Simulation summary

A C atom (in C12H10Co2O6; bonded to O and Co; one of 4 alike) of reacted dicobalt hexacarbonyl tert-butylacetylene (rearranged) on bare Al(111) surface (adsorption density 0.91 nm⁻²) was studied in r²SCAN+rVV10 (remark: other products may be lower), where its bond distance R(C–O) equals 1.15 Å, its bond distance R(C–Co) equals 1.77 Å and its z coordinate relative to the highest non-hydrogen atom of the slab without adsorbate equals 3.8 Å.
Within r²SCAN+rVV10, a C atom (in CO; bonded to O, and to 3 Ta of the surface) of reacted CO2 (split into CO (on Ta) and O (on Ta)) on bare Ta(110) (coverage 0.81 per nm²) (remark: other products may be lower) is found to have a bond distance R(C–O) of 1.35 Å, a d_min(C_ads–Ta_surf) of 2.00 Å, a longest C–Ta bond length to the surface of 2.21 Å and a z coordinate relative to the highest non-hydrogen atom of the slab without adsorbate of 1.3 Å.
A C atom (bonded to O and Co) of intact adsorbed Co(CO)3(NO) on bare Mo(110) surface (adsorption density 0.89 nm⁻²) was studied in r²SCAN+rVV10, where its bond distance R(C–O) equals 1.14 Å, its bond distance R(C–Co) equals 1.76 Å and its z coordinate relative to the highest non-hydrogen atom of the slab without adsorbate equals 3.8 Å.
Within PBEsol at r²SCAN's lattice, a Zr substitutional on Hf complexed with a C substitutional on O in o-HfO2 (Pca2_1) (q = +1, 4-coordinate O site, point group C1) is found to have a length of the defect's C-O bond of 1.430 Å.